First-principles data

cadmium germanium diphosphide chalcopyrite, lead dopant on a germanium site (Pb$_{\mathrm{Ge}}$), substituted fraction x = 1/8 by HSE → theoretical widest gap near the Fermi level 1.430 eV, theoretical gap between filled and empty levels 1.430 eV; vs measured: undoped CdGeP2 (chalcopyrite, I-42d): band gap = 1.8 eV (298 K)
tungsten tetrachloride oxide (I4) by r2SCANh → theoretical widest gap near the Fermi level 2.789 eV, theoretical gap between filled and empty levels 2.789 eV